Computed values

[Stillinger-Weber (force field)] WMoS2Se2, sheet, +1.6% uniaxial strain along a shortest lattice vector: strain energy = 2.575 meV per atom, uniaxial stress as force per unit width (positive for tension) = 1.713 N/m
[PBE+D3(BJ)] trigonal Pt2SnS6 (P-3m1), -2% isotropic strain within the (0001) plane: strain energy = 9.928 meV per atom, direction-averaged in-plane stress σip (positive for tension) = -4.151 GPa
[MACE-MPA-0 (machine-learned potential)] zinc-blende GaN (F-43m), +2.4% biaxial strain in the (001) plane: strain energy = 8.876 meV per atom, direction-averaged in-plane stress σip (positive for tension) = 5.068 GPa
[MACE-MPA-0 (machine-learned potential)] Ga5AlAs6 (C222), -2% biaxial strain in the (001) plane: strain energy = 5.385 meV per atom, direction-averaged in-plane stress σip (positive for tension) = -1.851 GPa
[GFN1-xTB (tight binding)] orthorhombic Ti8CN7 (Cmmm), +1% isotropic strain within the (001) plane: strain energy = 2.469 meV per atom, direction-averaged in-plane stress σip (positive for tension) = 3.711 GPa
[GGA-PBE] rhombohedral AlGaO3 (R32), -2.4% isotropic strain within the (10-10) plane: strain energy = 14.47 meV per atom, direction-averaged in-plane stress σip (positive for tension) = -10.21 GPa
[CHGNet 0.3.0 (machine-learned potential)] MoReS4, sheet, +0.8% biaxial strain in its plane: strain energy = 1.472 meV per atom, average in-plane stress σ2D (+ tensile, − compressive) = 0.997 N/m
[PET-OMat-S (machine-learned potential)] orthorhombic Ni2Hf3Si3 (Cmcm), +0.5% isotropic strain within the (001) plane: strain energy = 0.743 meV per atom, direction-averaged in-plane stress σip (positive for tension) = 1.545 GPa
[SevenNet-l3i5 (machine-learned potential)] AgCuIn4 (I422), -3% biaxial strain in the (110) plane, other dimensions held: strain energy = 14.90 meV per atom, direction-averaged in-plane stress σip (positive for tension) = -3.990 GPa
[GGA-PBEsol] rhombohedral GaBi2ScO6 (R3), -1% uniaxial strain parallel to [0001]: strain energy = 0.666 meV per atom, uniaxial stress (+ tensile, − compressive) = -1.346 GPa
[PET-OMat-S+D3(BJ) (machine-learned potential)] cubic PtNa2H6 (Fm-3m), +3% biaxial strain in (001), no Poisson relaxation: strain energy = 3.464 meV per atom, direction-averaged in-plane stress σip (positive for tension) = 1.698 GPa
[PET-OMAD-S (machine-learned potential)] orthorhombic ZnMgO2 (Cmmm), +1.6% isotropic strain within the (001) plane: strain energy = 2.535 meV per atom, direction-averaged in-plane stress σip (positive for tension) = 2.114 GPa
[PET-OMAD-S (machine-learned potential)] cubic In4PAs3 (P-43m), -0.8% uniaxial strain parallel to [111]: strain energy = 0.489 meV per atom, uniaxial stress (+ tensile, − compressive) = -0.711 GPa
[MACE-MPA-0 (machine-learned potential)] orthorhombic Pd2CoMn (Pmmm), -0.5% uniaxial strain parallel to [001]: strain energy = 0.193 meV per atom, uniaxial stress (+ tensile, − compressive) = -0.869 GPa
[LDA] orthorhombic CoB (Pnma), -1.6% isotropic strain within the (001) plane: strain energy = 6.875 meV per atom, direction-averaged in-plane stress σip (positive for tension) = -9.545 GPa
[MACE-MPA-0 (machine-learned potential)] tetragonal TiZrN2 (P4/mmm), -1.5% uniaxial strain parallel to [001]: strain energy = 3.436 meV per atom, uniaxial stress (+ tensile, − compressive) = -6.779 GPa